Mn₂Fe₃ [No. 12] | MEAM (force field) (remark: without LO-TO splitting) | highest Γ-point phonon frequency 265 cm-1
Nb2Mo3 [C2/m] | PET-MAD-S 1.6 (machine-learned potential) (remark: without LO-TO splitting) | highest Γ-point phonon frequency 204 cm-1
TaRuN [No. 129] | PET-OMat-S (machine-learned potential) (remark: without LO-TO splitting) | highest Γ-point phonon frequency 578 cm-1
Pt2GeSi [Pmma] | PBE (remark: without LO-TO splitting) | highest Γ-point phonon frequency 323 cm-1
HfZrN2 [Pmmn] | PET-OMAD-S (machine-learned potential) (remark: without LO-TO splitting) | highest Γ-point phonon frequency 639 cm-1
MnCoPd₂ [No. 47] | MACE-MPA-0 (machine-learned potential) (remark: without LO-TO splitting) | highest Γ-point phonon frequency 201 cm-1
Tl₂BiSbSe₄ [No. 12] | PBEsol (remark: without LO-TO splitting) | highest Γ-point phonon frequency 150 cm-1
ZrMoN2 [P-6m2] | PBEsol (remark: without LO-TO splitting) | highest Γ-point phonon frequency 543 cm-1